DFT results

According to r2SCAN molecular dynamics, a recoiling B atom in BN (hexagonal BN structure, bonded to 3 N, 192-atom cell at 0 K, at r2SCAN+rVV10's lattice, kicked about 3° off [11-20], 33° from pointing at a bonded neighbour, on a line that passes 0.1 Å from the B atom 2.5 Å ahead) has a maximum PKA displacement at a recoil energy of 11.9 eV of 1.00 Å, a maximum PKA displacement at a recoil energy of 14.3 eV of 1.32 Å, a maximum PKA displacement at a recoil energy of 17.2 eV of 1.53 Å, a maximum PKA displacement at a recoil energy of 20.6 eV of 1.66 Å, a maximum PKA displacement at a recoil energy of 24.8 eV of 1.75 Å and a maximum PKA displacement at a recoil energy of 29.7 eV of 1.83 Å.

At the r2SCAN molecular dynamics level, a recoiling Ga atom in GaN (P63mc) (wurtzite structure, bonded to 4 N, 192-atom cell at 0 K, kicked about 3° off [0001], 3° from pointing at a bonded neighbour, on a line that passes 0.1 Å from the N atom 1.9 Å ahead) shows a maximum PKA displacement at a recoil energy of 11.9 eV of 1.19 Å, a maximum PKA displacement at a recoil energy of 14.3 eV of 1.32 Å, a maximum PKA displacement at a recoil energy of 17.2 eV of 1.47 Å, a maximum PKA displacement at a recoil energy of 20.6 eV of 1.61 Å, a maximum PKA displacement at a recoil energy of 24.8 eV of 1.75 Å and a maximum PKA displacement at a recoil energy of 29.7 eV of 1.89 Å.

According to r2SCAN molecular dynamics, the Sb primary knock-on atom (PKA) in cubic GaSb (#216) (primary knock-on atom with 4 bonds to gallium, 0 K simulation cell of 144 atoms, launched roughly 3° off [110] and 33° from head-on toward a bonded neighbor, launch line passing 0.2 Å from the antimony atom 4.3 Å ahead) has a maximum PKA displacement at a recoil energy of 6.91 eV of 1.85 Å, a maximum PKA displacement at a recoil energy of 8.29 eV of 2.14 Å, a maximum PKA displacement at a recoil energy of 9.95 eV of 2.40 Å, a maximum PKA displacement at a recoil energy of 11.9 eV of 2.64 Å, a maximum PKA displacement at a recoil energy of 14.3 eV of 2.91 Å and a maximum PKA displacement at a recoil energy of 15.7 eV of 3.09 Å.

At the r2SCAN molecular dynamics level, the Sb primary knock-on atom (PKA) in Sb2Te3 (tetradymite structure, 6 bonded Te neighbours, 140-atom simulation cell, 0 K, lattice from r2SCAN+rVV10, PKA velocity along [-0.07 1 -0.93 -0.04], misaligned 44° from the nearest bond direction, straight-line closest approach 2.0 Å to the Sb atom 3.8 Å downstream) shows a maximum PKA displacement at a recoil energy of 6.91 eV of 2.90 Å, a maximum PKA displacement at a recoil energy of 8.29 eV of 3.15 Å, a maximum PKA displacement at a recoil energy of 9.09 eV of 3.39 Å and a maximum PKA displacement at a recoil energy of 9.95 eV of 3.59 Å.

According to r2SCAN molecular dynamics, the Sb primary knock-on atom (PKA) in cubic AlSb (#216) (T = 0 K, 144 atoms, CN = 4 (Al), initial velocity along [-0.2 -1 -0.57], 29° off the PKA→bonded neighbor vector, impact parameter b = 1.3 Å to Al 2.3 Å ahead) has a maximum PKA displacement at a recoil energy of 6.91 eV of 1.81 Å, a maximum PKA displacement at a recoil energy of 8.29 eV of 2.08 Å, a maximum PKA displacement at a recoil energy of 9.95 eV of 2.38 Å, a maximum PKA displacement at a recoil energy of 11.9 eV of 2.75 Å, a maximum PKA displacement at a recoil energy of 14.3 eV of 3.20 Å and a maximum PKA displacement at a recoil energy of 15.7 eV of 3.39 Å.